DFT results

PdAu (space group Pm-3m, cubic) was studied in WC, where its density of states within about 0.2 eV of the Fermi level equals 0.663 states/eV per atom.
SnSiGe2 (space group R3m) was studied in LAK, where its density of states within about 0.2 eV of the Fermi level equals 0.014 states/eV per atom.
FeCoC₂O₆ (space group R-3, rhombohedral) (biaxially strained by -2.4% in the (0001) plane) was studied in PBE+U, where its density of states within about 0.2 eV of the Fermi level equals 0.408 states/eV per atom, its spin polarisation near the Fermi level equals -100 % and its largest spin moment on one atom equals 3.657 μB.
TiTaGe2 (space group Pmm2) was studied in GGA-PBEsol, where its density of states within about 0.2 eV of the Fermi level equals 0.472 states/eV per atom and its mean Fermi velocity equals 5.805 10⁵ m/s.
Within r2SCAN+rVV10, VWCAs (space group R3m, rhombohedral) is found to have a density of states within about 0.2 eV of the Fermi level of 0.561 states/eV per atom and a mean Fermi velocity of 3.189 10⁵ m/s.
Within r2SCAN meta-GGA, an isolated sheet of ZrTe₂ is found to have a density of states within about 0.2 eV of the Fermi level of 0.286 states/eV per atom.
LaB2 (space group P6/mmm) (-1.5% biaxial strain in the (11-20) plane) was studied in GGA-PBE, where its density of states within about 0.2 eV of the Fermi level equals 0.527 states/eV per atom, its mean Fermi velocity equals 5.479 10⁵ m/s and its mean in-plane stress, positive in tension equals -4.161 GPa.
Within PBE+SOC, L12 PdAu3 (space group Pm-3m) (+1.5% uniaxial strain along [001]) (remark: doubtful) is found to have a density of states within about 0.2 eV of the Fermi level of 0.339 states/eV per atom.
Within PBE+D3(BJ), ZrMoS₄ (space group P-6m2, hexagonal) (under uniaxial strain of -0.75% in the [11-20] direction) (remark: doubtful) is found to have a density of states within about 0.2 eV of the Fermi level of 0.165 states/eV per atom.
Within GGA-PBEsol, MnZn₃ (space group Cmmm, orthorhombic) (remark: not the ground state) is found to have a density of states within about 0.2 eV of the Fermi level of 0.631 states/eV per atom, a mean Fermi velocity of 3.930 10⁵ m/s, a spin polarisation near the Fermi level of -44.21 % and a largest spin moment on one atom of 2.751 μB. Measurements on MnZn3 (α) find an ordered moment of 2.5 μB (for Mn, neutron diffraction).
Within rev-vdW-DF2, HfTa₂ZrSi₄ (space group Pmm2, orthorhombic) (+2% (001) biaxial strain, out-of-plane dimension fixed) is found to have a density of states within about 0.2 eV of the Fermi level of 0.479 states/eV per atom.
Within GGA-PBEsol, LiCuPbN₂ (space group P-4m2, tetragonal) (remark: doubtful) is found to have a density of states within about 0.2 eV of the Fermi level of 0.161 states/eV per atom.
Within WC, AuMg₃ (space group P-6m2, hexagonal) is found to have a density of states within about 0.2 eV of the Fermi level of 0.326 states/eV per atom and a mean Fermi velocity of 8.999 10⁵ m/s.
Hf₂Ti₃CN₄ (space group R3m, rhombohedral) was studied in revPBE, where its density of states within about 0.2 eV of the Fermi level equals 0.354 states/eV per atom.
1T-NbTe₂ (space group P-3m1, trigonal) (applied [1-100]–[0001] shear of +1.12%) was studied in PBE+D3(BJ), where its density of states within about 0.2 eV of the Fermi level equals 0.651 states/eV per atom, its mean Fermi velocity equals 4.610 10⁵ m/s, its energy relative to the unstrained cell equals 0.277 meV/atom and its shear stress equals 0.314 GPa.
V₂S₅ (space group P2/m, monoclinic) (at 1.5 GPa) was studied in r2SCAN meta-GGA, where its density of states within about 0.2 eV of the Fermi level equals 0.406 states/eV per atom, its spin polarisation near the Fermi level equals 35.42 % and its largest spin moment on one atom equals 1.052 μB.
An isolated sheet of VAsBr (fixed TaAsBr cell) was studied in MS2, where its density of states within about 0.2 eV of the Fermi level equals 0.321 states/eV per atom, its spin polarisation near the Fermi level equals 98.61 % and its largest spin moment on one atom equals 1.032 μB.
NiAg₂Al₃ (space group P4/mmm, tetragonal) was studied in WC, where its density of states within about 0.2 eV of the Fermi level equals 0.290 states/eV per atom.
Within PW91, RbCuAlN₂ (space group P-4m2, tetragonal) (biaxially strained by +0.5% in the (001) plane) (remark: doubtful: the run may have ended in a false, metastable or unconverged electronic or spin state) is found to have a density of states within about 0.2 eV of the Fermi level of 0.675 states/eV per atom and a largest spin moment on one atom of 0.000 μB.
K₃Au₃Bi₂ (space group P-6m2, hexagonal) was studied in PBE+rVV10L, where its density of states within about 0.2 eV of the Fermi level equals 0.335 states/eV per atom.
NbPtTe4 (space group P2/m) was studied in PBE+D3(BJ), where its density of states within about 0.2 eV of the Fermi level equals 0.655 states/eV per atom.
Within GGA-PBE, HfTiN (space group Cmmm) is found to have a density of states within about 0.2 eV of the Fermi level of 0.466 states/eV per atom.
Ti₂WMoSi₄ (space group Pmm2, orthorhombic) (biaxially strained by -3% in the (001) plane) was studied in GGA-PBEsol, where its density of states within about 0.2 eV of the Fermi level equals 0.479 states/eV per atom, its energy relative to the unstrained cell equals 22.80 meV/atom and its mean in-plane stress, positive in tension equals -7.846 GPa.
Nb₂C (space group P-3m1, trigonal) (biaxially strained by +0.8% in the (0001) plane) was studied in GGA-PBEsol, where its density of states within about 0.2 eV of the Fermi level equals 0.493 states/eV per atom, its energy relative to the unstrained cell equals 2.625 meV/atom and its mean in-plane stress, positive in tension equals 3.792 GPa.
Nb₂WCN₂ (space group P3m1, trigonal) (under uniaxial strain of +1.6% in the [0001] direction) was studied in GGA-PBEsol, where its density of states within about 0.2 eV of the Fermi level equals 0.164 states/eV per atom.
Within rev-vdW-DF2, CuCrNI (space group R3m, rhombohedral) (at 1 GPa) (remark: not the ground state) is found to have a density of states within about 0.2 eV of the Fermi level of 0.549 states/eV per atom, a mean Fermi velocity of 2.412 10⁵ m/s, a spin polarisation near the Fermi level of 66.44 % and a largest spin moment on one atom of 2.978 μB.
fcc In was studied in PW91, where its density of states within about 0.2 eV of the Fermi level equals 0.459 states/eV per atom and its mean Fermi velocity equals 14.26 10⁵ m/s.
HfVN₂ (space group P-6m2, hexagonal) was studied in SCAN, where its density of states within about 0.2 eV of the Fermi level equals 0.402 states/eV per atom.
MgAl (space group R-3m) (-1% uniaxial strain along [1-100]) was studied in GGA-PBE, where its density of states within about 0.2 eV of the Fermi level equals 0.392 states/eV per atom, its mean Fermi velocity equals 12.46 10⁵ m/s, its energy relative to the unstrained cell equals 0.328 meV/atom and its uniaxial stress, positive in tension equals -0.652 GPa.
Within GGA-PBEsol, Cu₂In₃ (space group C2/m, monoclinic) (at 7.5 GPa) is found to have a density of states within about 0.2 eV of the Fermi level of 0.324 states/eV per atom.
Within r2SCAN meta-GGA, NbW2CN2 (space group C2) (+2.25% shear strain between [100] and [010]) is found to have a density of states within about 0.2 eV of the Fermi level of 0.295 states/eV per atom, an energy relative to the unstrained cell of 3.709 meV/atom and a shear stress of 5.103 GPa.
Within SCAN, In₂AuSb₃ (space group P-3m1, trigonal) is found to have a density of states within about 0.2 eV of the Fermi level of 0.518 states/eV per atom.